Ag2GaBSe4 in I-4, Ga on Ag's site, site 2a at 0 0 0 / r2SCAN with HSE06 band edges (remark: further charges may be stable) / zero phonon line (hole capture at charge +1) 1.04 eV / relaxation energy (hole capture at charge +1) 0.42 eV / mean phonon energy (hole capture at charge +1) 26 meV / lower bound on the Huang Rhys factor (hole capture at charge +1) 16.5 / classical barrier to nonradiative capture (hole capture at charge +1) 0.23 eV / emission peak if radiative (hole capture at charge +1) 0.62 eV
orthorhombic CoAsS in Pmn21, no. 31, cobalt vacancy (V_Co) / r2SCAN with HSE06 band edges (remark: further charges may be stable) / zero phonon line (hole capture at charge -2) 0.41 eV / relaxation energy (hole capture at charge -2) 0.07 eV / emission peak if radiative (hole capture at charge -2) 0.34 eV / emission width at 300 K (hole capture at charge -2) 0.15 eV
triclinic CaGeO3 in P-1, no. 2, lithium at the calcium position (Li_Ca), crystallographic site 2i, (x, y, z) = (0.28, 0.89, 0.87) / r2SCAN with HSE06 band edges / zero phonon line (electron capture at charge 0) 3.54 eV / relaxation energy (electron capture at charge 0) 1.70 eV / mean phonon energy (electron capture at charge 0) 51 meV / lower bound on the Huang Rhys factor (electron capture at charge 0) 33.3 / classical barrier to nonradiative capture (electron capture at charge 0) 0.50 eV / emission peak if radiative (electron capture at charge 0) 1.84 eV
ErCuS2 in Pnma, interstitial Er / r2SCAN with HSE06 band edges / zero phonon line (hole capture at charge +2) 1.71 eV / relaxation energy (hole capture at charge +2) 0.36 eV / mean phonon energy (hole capture at charge +2) 22 meV / lower bound on the Huang Rhys factor (hole capture at charge +2) 16.3 / classical barrier to nonradiative capture (hole capture at charge +2) 1.25 eV / emission peak if radiative (hole capture at charge +2) 1.35 eV
orthorhombic TeO2 in Fdd2, no. 43, tin at the tellurium position (Sn_Te) / r2SCAN with HSE06 band edges (remark: further charges may be stable) / zero phonon line (hole capture at charge -1) 2.32 eV / relaxation energy (hole capture at charge -1) 1.29 eV / mean phonon energy (hole capture at charge -1) 44 meV / lower bound on the Huang Rhys factor (hole capture at charge -1) 29.5 / classical barrier to nonradiative capture (hole capture at charge -1) 0.21 eV / emission peak if radiative (hole capture at charge -1) 1.03 eV
tetragonal Hf3SiO8 in I-42m, no. 121, aluminum at the hafnium position (Al_Hf), Wyckoff 4d, x = 0, y = 0.5, z = 0.25 / r2SCAN with HSE06 band edges / zero phonon line (electron capture at charge 0) 5.34 eV / relaxation energy (electron capture at charge 0) 1.37 eV / mean phonon energy (electron capture at charge 0) 52 meV / lower bound on the Huang Rhys factor (electron capture at charge 0) 26.2 / classical barrier to nonradiative capture (electron capture at charge 0) 2.87 eV / emission peak if radiative (electron capture at charge 0) 3.97 eV
tetragonal Mg2SnSiAs4 in I-4, no. 82, magnesium vacancy (V_Mg), direct coordinates 0 0.5 0.25, Wyckoff symbol 2c / r2SCAN+rVV10 with HSE06 band edges (remark: further charges may be stable) / zero phonon line (electron capture at charge +2) 1.27 eV / relaxation energy (electron capture at charge +2) 0.34 eV / mean phonon energy (electron capture at charge +2) 16 meV / lower bound on the Huang Rhys factor (electron capture at charge +2) 21.3 / classical barrier to nonradiative capture (electron capture at charge +2) 0.63 eV / emission peak if radiative (electron capture at charge +2) 0.93 eV
orthorhombic CaAg2SiSe4 in I222, no. 23, antisite silicon on the selenium sublattice (Si_Se) / r2SCAN+rVV10 with HSE06 band edges (remark: further charges may be stable) / zero phonon line (electron capture at charge -1) 0.60 eV / relaxation energy (electron capture at charge -1) 0.40 eV / mean phonon energy (electron capture at charge -1) 19 meV / classical barrier to nonradiative capture (electron capture at charge -1) 0.02 eV